SrCaNi4As4 (C2/m, #12), +2% uniaxial strain parallel to [100]; DFT-PBEsol; longest As–neighbour distance in the first coordination sphere 2.731 angstrom; mean strain normal to the load axis -0.472 %
InAlPAs (Pmm2, #25), (001) plane strained biaxially by -1.5%; DFT-PBEsol; longest As–neighbour distance in the first coordination sphere 2.591 angstrom; out-of-plane strain normal to (001) 1.628 %
arsenic (Cmce, #64), +1.5% uniaxial strain parallel to [001]; PBE+D3(BJ); longest As–neighbour distance in the first coordination sphere 2.509 angstrom; mean strain normal to the load axis -0.299 %
InGaAsSb (Pmm2); DFT-PBEsol; longest As–neighbour distance in the first coordination sphere 2.639 angstrom
Ga5As3Sb2 (Cm), -0.75% biaxial strain in the (001) plane; DFT-PBE; longest As–neighbour distance in the first coordination sphere 2.524 angstrom; out-of-plane strain normal to (001) 0.548 %
KNaGeAs2 (Ima2, #46), (001) plane strained biaxially by -1%; DFT-PBE; longest As–neighbour distance in the first coordination sphere 2.486 angstrom; out-of-plane strain normal to (001) 0.797 %
As3N5 (Imm2, #44), (100) plane strained biaxially by -1.2%; DFT-r2SCAN; longest As–neighbour distance in the first coordination sphere 1.882 angstrom; out-of-plane strain normal to (100) 0.101 %
TaNbAsP (Cm, #8), (010) plane strained biaxially by -1.5%; DFT-PBE; longest As–neighbour distance in the first coordination sphere 2.620 angstrom; out-of-plane strain normal to (010) 1.436 %
Ga5Al3As2Sb6 (Pm, #6), +1.6% uniaxial strain parallel to [010]; DFT-PBEsol; longest As–neighbour distance in the first coordination sphere 2.551 angstrom; mean strain normal to the load axis -0.427 %
In4N3As (Amm2, #38), (010) plane strained biaxially by +1%; DFT-PBE; longest As–neighbour distance in the first coordination sphere 2.539 angstrom; out-of-plane strain normal to (010) -0.792 %
Cu3TaAs2I2 (Cmm2), at 6 GPa; DFT-PBEsol; longest As–neighbour distance in the first coordination sphere 2.476 angstrom; (V − V_0)/V_0 -12.85 %
InGaAlAs3 (Pmm2), -0.75% uniaxial strain along [001]; DFT-PBEsol; longest As–neighbour distance in the first coordination sphere 2.611 angstrom
CuGaAsCl (I212121, #24); DFT-PBE; longest As–neighbour distance in the first coordination sphere 2.414 angstrom
In2GaAs2Sb (Imm2, #44); DFT-PBE; longest As–neighbour distance in the first coordination sphere 2.687 angstrom
Nb2AsP (Pc), at 12 GPa; DFT-PBE; longest As–neighbour distance in the first coordination sphere 2.560 angstrom; (V − V_0)/V_0 -5.886 %